{"compound": "Bi2GeTe3", "space_group": "P4/mmm", "method": "DFT-HSE06", "theoretical band gap [eV]": 0.00}
{"compound": "zinc rhodium oxide spinel", "method": "Boltzmann equation in r2SCAN", "share of the lattice thermal conductivity that is tunnelling between modes at 300 K by the Boltzmann equation in r2SCAN [%]": 1, "mean lattice thermal conductivity in r2SCAN at 300 K [W/(m K)]": 52.8, "ratio of the best direction's lattice thermal conductivity to the worst's at 300 K by the Boltzmann equation in r2SCAN": 1.00, "lattice thermal conductivity in its worst direction at 300 K by the Boltzmann equation in r2SCAN [W/(m K)]": 52.76, "mean width of the phonons, as a share of their frequency, at 300 K by the Boltzmann equation in r2SCAN [%]": 0.3}
{"compound": "GeI4Sn", "space_group": "Pm", "method": "HSE06+D3", "formation energy [eV per atom]": -0.38}
{"compound": "InS (indium monosulfide)", "space_group": "C2/m", "observed": "InS (orthorhombic, Pnnm): electron mass 0.4 m_e", "method": "DFT-r2SCAN", "mean electron effective mass [electron masses]": 0.30}
{"compound": "K2HgSiSe4", "space_group": "I-42m", "method": "r2SCAN+rVV10, at 300 K with vibrations", "volume at 300 K with vibrations by r2SCAN [Å³ per atom]": 27.35}
{"compound": "Li4Na5S12Ta3", "space_group": "I-42m", "method": "DFT-r2SCAN", "electronic permittivity": 3.67, "lowest optical vibration at Γ [cm⁻¹]": 32, "highest vibration at Γ, with the longitudinal shift [cm⁻¹]": 451, "mean frequency of the polar vibrations [cm⁻¹]": 179}
{"compound": "Al4InP5", "space_group": "I-4", "method": "r2SCAN+rVV10", "net magnetic moment [μB per atom]": 0.00}
{"compound": "I4In4SnTe", "space_group": "I4", "method": "r2SCAN+rVV10, averaged at 300 K", "mean hole mass [mₑ]": 0.30}
{"compound": "CTe2Zr2", "space_group": "P-3m1", "method": "r2SCAN+rVV10, from the optical spectrum", "plasma energy of the free electrons [eV]": 3.67}
{"compound": "LiAlH4 (lithium aluminum hydride)", "space_group": "Cmmm", "observed": "LiAlH4 (P21/c): cohesive energy 1472.7 kJ/mol (298 K); LiAlH4 (monoclinic, P21/c): density 0.917 g/cm³", "method": "r2SCAN+rVV10", "density [g/cm³]": 1.24, "energy above competing phases [meV/atom]": 10, "cohesive energy [eV/atom]": 2.68}
{"compound": "CaIn2P2", "space_group": "R-3m", "method": "DFT-r2SCAN", "mean electron effective mass [electron masses]": 0.28}
{"compound": "Ca3P", "space_group": "Pnma", "method": "DFT-r2SCAN", "net magnetic moment [μB per atom]": 0.25}
{"compound": "ClITe", "space_group": "P2_1/m", "method": "optB86b-vdW", "density [g/cm³]": 4.89, "energy above competing phases [meV/atom]": 42}
{"compound": "Lu6(BO3)4(CO3)2(C2O4)", "space_group": "P21/c", "system": "compare: mixture", "method": "RPBE", "volume in RPBE [Å³ per atom]": 13.22, "formation energy in RPBE [eV per atom]": -2.447}
{"compound": "GeTe4Th", "space_group": "Cmc2_1", "method": "rev-vdW-DF2", "net magnetic moment [μB per atom]": 0.00}
{"compound": "AgAsMoO6", "space_group": "Pbca", "method": "r2SCAN with independent particles and HSE06's gap", "electronic permittivity by independent particles": 4.36, "Abbe number": 13.1, "spread of the onset of absorption between polarisations [eV]": 0.12, "limiting solar efficiency of a film 500 nm thick [%]": 4.3, "absorption coefficient at 589 nm [per μm]": 0.00}
{"compound": "C4H4O2N4", "space_group": "Fmmm", "method": "the Bethe-Salpeter equation (on r2SCAN's bands)", "binding energy of the lowest singlet exciton by the Bethe-Salpeter equation [eV]": 1.230, "splitting between the lowest singlet and triplet excitons [meV]": 1232.2}
{"compound": "Al12Mo", "space_group": "Im-3", "method": "DFT-r2SCAN", "formation energy [eV per atom]": -0.11}
{"compound": "ZnCN2 (zinc cyanamide)", "space_group": "I-42d", "method": "r2SCAN+rVV10", "remark": "without LO-TO splitting", "highest zone-center phonon frequency [cm⁻¹]": 2110}
{"compound": "BiO3Sb", "space_group": "P2_1/c", "method": "r2SCAN+rVV10", "largest Brillouin figure n⁷p²/ρv [10⁻⁹ m² s/kg]": 1079, "change of the mean refractive index with pressure [10⁻³ per GPa]": 34.03, "largest stress-optic coefficient [per TPa]": 26.89, "largest acousto-optic figure of merit for longitudinal sound [10⁻¹⁵ s³/kg]": 94.95}
{"compound": "cubic cadmium telluride", "observed": "band gap 1.5 eV (zinc blende)", "method": "GW (G₀W₀@r2SCAN)", "theoretical band gap [eV]": 1.75}
{"compound": "C5H4", "space_group": "C2/m", "method": "r2SCAN+rVV10", "remark": "or more", "hole mass in the heaviest direction [mₑ]": 50}
{"compound": "LaBiTe", "space_group": "P4/nmm", "method": "DFT-PBEsol", "resistivity at 300 K [μΩ cm]": 22.5}
{"compound": "OsTcZr2", "space_group": "P4/mmm", "method": "DFT-r2SCAN", "density [g/cm³]": 11.14, "cohesive energy [eV/atom]": 6.97, "states at Fermi level [per eV per atom]": 0.544}